1. HfPdSi (Pnma), r2SCAN-relaxed structure, b < a < c: HSE06 + Boltzmann transport with a constant mean free path (remark: the same calculation in r2SCAN missed its lab check; its Fermi surface is small, so slight doping could change this greatly; the mean Hall coefficient's sign depends on the scattering that is assumed) effective carrier density derived from the magnitude of the averaged Hall coefficient at 295 K 0.124 ×10²² cm⁻³, ratio of Hall mobility to mean free path (in nm) at 295 K 2.83 cm²/(V s)
2. hafnium zirconate (HfZrO4) (Pc), vacancy on the oxygen sublattice, polar orthorhombic phase, Hf and Zr in alternate (001) planes, charge +1, spin 1/2, on the O site with 1 Hf and 2 Zr at a mean 2.11 Å, about C1 symmetry, nucleus: Zr with 6 O at 2.10 to 2.22 Å, with the most spin: DD-PBE0 on HSE06 geometries (remark: the isotropic part lacks core polarization) axial hyperfine parameter b of ⁹¹Zr (defined by A∥ = a + 2b) -15.0 MHz
3. C diffusion into the Pd(100) surface, C areal density 1.6 nm⁻², initial state: most stable surface site, final state: most stable subsurface site no deeper than 2.15 Å: BEEF-vdW + harmonic transition-state theory on rescaled rev-vdW-DF2 geometries and vibrations log10 of the rate coefficient in 1/s at 200 °C 0.5, log10 of the rate coefficient in 1/s at 300 °C 2.6, log10 of the rate coefficient in 1/s at 400 °C 4.2
4. a-WO3 surface (4.1 OH nm⁻²) representing the native oxide of tungsten, full inhibitor layer of bis(dimethylamino)dimethylsilane (bound by SiMe2(NMe2)2 + 2 H* → SiC4H13N* + C2H7N), lateral cell area 1.46 nm², 2.0 molecules per square nanometre: r2SCAN+rVV10 (remark: this method missed its lab check on layers' densities and losses; one patch of a glass that a learned potential made; the first product reacted further) total reaction energy of the layer divided by its number of molecules -1.34 eV, reaction energy for refilling the vacancy left by the most weakly bound molecule -0.80 eV
5. bare Si(100) slab with p(2×2) dimer buckling, C atom (bonded to 2 H, N and C; one of 2 alike) of intact adsorbed SiH3(NEt2), coverage 0.85 × 10¹⁴ cm⁻²: r2SCAN ΔSCF on r2SCAN+rVV10 geometries (remark: not checked against measurements; at best metastable, as a reacted form is lower) core-level C 1s binding-energy shift (relative to C bonded to 2 H, N and C in gaseous SiH3(NEt2)) -0.41 eV, initial-state part of the C 1s shift (relative to C bonded to 2 H, N and C in gaseous SiH3(NEt2)) 1.56 eV, final-state (screening) part of the C 1s shift (relative to C bonded to 2 H, N and C in gaseous SiH3(NEt2)) -1.97 eV
6. amorphous Al2O3 film surface with an areal OH density of 7.2/nm², reaction [C2H5O]* + Ru(tmm)(CO)3 → [C2H5O]Ru(tmm)(CO)2* + CO (Ru(tmm)(CO)3 = tricarbonyl(trimethylenemethane)ruthenium) at a full inhibitor layer of ethanol (bound by EtOH + OH* → C2H5O* + H2O; 5.4 per nm²), less one molecule per cell,, 1.11 nm² supercell: optB88-vdW//r2SCAN+rVV10 (remark: not checked against measurements; a spectator ligand has slipped on or left its metal; from a constrained structure, not a true saddle; one patch of a glass that a learned potential made; the slab has a lower form; the true top may be higher) ΔETS (vs. separated reactants) 1.29 eV, transition-state energy relative to the adsorbed state 2.22 eV
7. a-InGaZnO4, Zn atom (bonded to 5 O; 2.54 Å from the defect) at interstitial H (charge +1; as a hydroxyl; nearest metals Ga at 2.5 Å, Zn at 2.5 Å, Zn at 2.7 Å, Ga at 2.7 Å and Ga at 2.8 Å): r2SCAN (remark: not checked against measurements; a learned potential made the glass; includes a lasting rearrangement of the glass; without the cell's charged background, about 0.2 eV higher per unit of positive charge; with the core hole its sign may differ) Zn 1s XPS binding energy shift (initial-state approximation) referenced to the mean of all Zn sites in the defect-free film -0.32 eV, change in the atom's initial-state Zn 1s binding energy on introducing the defect 0.10 eV
8. titanium(IV) carbide (TiC) (Fm-3m), vacancy-mediated manganese diffusion, substituting for C, as a complex with a vacant C site: r2SCAN (remark: not checked against measurements; a lower path may be missing; activation energies built on it missed their lab check) Em (3D) 1.85 eV, energy of the highest solute–vacancy exchange transition state above the lowest-energy solute–vacancy pair 1.11 eV
9. Si-alloyed polar Pca2₁ ZrO2 with Si on 3.12% of cation sites, stress-free, single Zr31SiO64 special quasirandom structure, collective polarization reversal through the nonpolar tetragonal intermediate: LDA (remark: not checked against measurements) barrier height for polarization switching 16.1 meV per formula unit, energy difference between the reversed and initial states at fixed dopant positions 0.2 meV per formula unit, Psp (half the switching charge along c) 51.3 μC/cm²
10. Si–N bond cleavage by aqueous HF2⁻ in the silicon nitride cluster model Si(NH2)F2-NHSiH3, 3 additional explicit H₂O, etchant at 1 mol L⁻¹, associative reaction path: PBE0-D3(BJ)/SMD//B3LYP-D4 (remark: this method missed its lab check; ωB97M-V's Si-N barriers are far below those from measured etch rates) overall free-energy barrier ΔG‡ (25 °C, largest climb from the reactants or any earlier minimum) 37.2 kJ/mol, common logarithm of the transition-state theory (TST) rate per bond per second in 1 molar etchant at 25 °C 6.3
11. β-Si3N4(0001) slab terminated by 6.0 NH2 and 6.0 NH per square nanometer of surface, C atom (in C2H6Ga; bonded to 3 H and Ga; one of 2 alike) of the adsorbed product of the step N-H* + GaMe3 → N-GaMe2* + CH4, coverage 0.67 × 10¹⁴ cm⁻²: r2SCAN ΔSCF on r2SCAN+rVV10 geometries (remark: not checked against measurements; the product may have lower forms) chemical shift ΔEb of the C 1s core level relative to C with 3 H and one Ga as bonded neighbours in an isolated Ga(CH3)3 molecule -1.10 eV, initial-state part of the C 1s shift (relative to C bonded to 3 H and Ga in gaseous GaMe3) -0.19 eV, final-state (screening) part of the C 1s shift (relative to C bonded to 3 H and Ga in gaseous GaMe3) -0.91 eV
12. gas-phase dissociative electron attachment e⁻ + Hf(NH2)2(NMe2) → Hf(NH2)2⁻ + NMe2: r2SCAN-D4//ωB97X-D3(BJ) (remark: not checked against measurements) minimum energy thermochemically required for the reaction at 0 K 3.68 eV
13. amorphous Ta2O5 film surface with an areal OH density of 4.7/nm², reaction [C4H9S]* + MoO2Cl2 → Cl* + [C4H9S]MoO2Cl at a full inhibitor layer of butanethiol (bound by BuSH + OH* → C4H9S* + H2O; 3.1 per nm²), 1.27 nm² supercell: optB88-vdW//r2SCAN+rVV10 (remark: not checked against measurements; an unconfirmed saddle; one patch of a glass that a learned potential made; the slab has a lower form) ΔETS (vs. separated reactants) -0.50 eV, transition-state energy relative to the adsorbed state 0.43 eV
14. TiN(111), with a full layer of O in the places of the next N, and H on one O in three versus amorphous SiO2 with 4.1 OH per nm², initial uptake of tricarbonyl(trimethylenemethane)ruthenium after the inhibitor trimethoxy(propyl)silane (100 Pa; a layer with a one-molecule gap in each cell wherever it stays), precursor at 10 Pa: transition-state theory on rev-vdW-DF2//r2SCAN+rVV10 (no better than guessing on published processes) (remark: this method missed its lab check on sticking probabilities; first steps on ideal surfaces, not a film's selectivity; one patch of a glass that a learned potential made; the reference surface relaxed to a lower form; the slab has a lower form; this approach missed its lab check on selectivity; uptake on oxidised TiN is rough) decimal log of the ratio of uptake rates on oxidized TiN and on SiO2 at 150 °C -7.4
15. a free-standing (101) film of 6 cation layers cut from tetragonal (P42/nmc) ZrO2, indexed on a 3.6 × 3.6 × 5.2 Å cell, bare, doped with 2 Y for Zr and 1 O vacancy per 45 Å² cell, dopants in the middle layers: PBEsol on r2SCAN+rVV10 geometries (remark: not checked against measurements; the doped film is only metastable) dopant solution energy (bixbyite Y2O3 consumed, monoclinic ZrO2 formed) -0.169 eV per Y, absolute change on doping in the vacuum-level difference between the two faces 0.05 eV
16. methylated amorphous SiO2 (a model of SiOCH), with 2.8 Si-CH3 and 1.4 OH per nm², reaction O-H* + Ru(chd)(CO)3 → O-Ru(CO)3(chd·H)* (Ru(chd)(CO)3 = tricarbonyl(1,3-cyclohexadiene)ruthenium) at a full inhibitor layer of bis(dimethylamino)dimethylsilane (bound by SiMe2(NMe2)2 + H* → SiC4H12N* + C2H7N; 0.7 per nm²), 1.45 nm² cell, gas at 10 Pa: transition-state theory on ωB97M-V//r2SCAN+rVV10 (remark: not checked against measurements; from a constrained structure, not a true saddle; one patch of a glass that a learned potential made; the final products' energy is unknown; the slab may have a lower form; with estimated vibrations) common logarithm of the net per-site reaction rate in s⁻¹ at 150 °C, competition from other reactions ignored -35.1, common logarithm of the net per-site reaction rate in s⁻¹ at 250 °C, competition from other reactions ignored -28.9, common logarithm of the net per-site reaction rate in s⁻¹ at 350 °C, competition from other reactions ignored -24.6
17. an extra Ga atom in amorphous SiOₓ with x = 1.5, Fermi level at mid-gap: r2SCAN+rVV10 on r2SCAN geometries (remark: not checked against measurements; the glass is a bond-switching model) energetically favoured charge state 1 e
18. aminated m-HfO2(001) with 3.8 bridging NH2/nm² and 3.8 bridging OH/nm², C atom (in C5H7O2; bonded to 3 H and C; one of 2 alike) of reacted acetylacetone (enol) (split into C5H7O2 (on Hf) and H (on N)), coverage 0.95 × 10¹⁴ cm⁻²: HSE06 ΔSCF on r2SCAN+rVV10 geometries (remark: its lab check passed, but had no case like this; the surface is metastable, as it has a lower form; other products may be lower) C 1s binding energy (referenced to the vacuum level of the adsorbate-free surface, calibrated to one measured line) 290.10 eV
19. Sb/h-BN (one Sb atom, pristine unsupported monolayer): HSE06+rVV10 on r2SCAN+rVV10 geometries (remark: not checked against measurements; assumes that the spin changes freely) Eb for penetration through the sheet, from the landing site 10.11 eV
20. elementary step NH3* → NH2* + H* on the Si-terminated (011) surface of IrSi (axes b < a < c): r2SCAN+rVV10//rev-vdW-DF2 (remark: the same calculation in rev-vdW-DF2 missed its lab check) Ea from the adsorbed reactant 0.77 eV, ETS − E(gas-phase reactant) -0.73 eV
21. an isolated pair of neutral H and Zn atoms, lowest electronic state found, classical scattering by the repulsive part of the potential, by centre-of-mass energy: scalar-relativistic PBE0 (remark: not checked against measurements) diffusion cross-section Q⁽¹⁾ at E = 100 eV 0.763 Å², diffusion cross-section Q⁽¹⁾ at E = 300 eV 0.349 Å², diffusion cross-section Q⁽¹⁾ at E = 1000 eV 0.127 Å², diffusion cross-section Q⁽¹⁾ at E = 3000 eV 0.0391 Å²
22. (Li, In)-codoped w-ZnO with Li on 4.17% and In on 4.17% of cation sites, cell and ions relaxed to zero stress, single Zn44Li2In2O48 SQS cell: HSE06 (remark: not checked against measurements) static dielectric constant perpendicular to c at fixed strain 8.25, ε∥(0) for E ∥ c at fixed strain 9.31
23. Si0.5Ge0.5(100)-(2×1), with one Cl on each dimer atom, etch step (*Si)2GeCl2 → the surface without it + GeCl2(g) (GeCl2 leaving; once the site has reacted with 1 Cl2), at a site where one Ge atom starts bonded to Cl at 2.14, Cl at 2.24, Si at 2.37, Si at 2.46 Å, 1.22 nm² cell: HSE06-D3(BJ)//r2SCAN+rVV10 (remark: r2SCAN+rVV10 missed its lab check on barriers; a lower path may exist; includes the strain of a crowded layer; one random arrangement of the alloy) kinetic barrier 1.49 eV, reverse activation barrier relative to the adsorbed products 0.63 eV
24. non-crystalline In–Ga–Zn oxide with [In]:[Ga]:[Zn] = 3:1:1, O atom (bonded to 2 In and 2 Zn; 3.27 Å from the defect) at an O vacancy holding one H (charge -1; as H on metal; the missing O was bonded to 2 In and 1 Zn; nearest metals In at 1.6 Å, In at 2.1 Å, In at 2.2 Å, Zn at 2.6 Å and Zn at 3.1 Å): r2SCAN (remark: not checked against measurements; a learned potential made the glass; it may ionize in a larger cell; metals trap two of the electrons, and in HSE06 such forms are almost never as stable as charge +1; without the cell's charged background, about 0.2 eV higher per unit of positive charge; with the core hole its sign may differ) O 1s XPS binding energy shift (initial-state approximation) referenced to the mean of all O sites in the defect-free film -0.23 eV, change in the atom's initial-state O 1s binding energy on introducing the defect -0.09 eV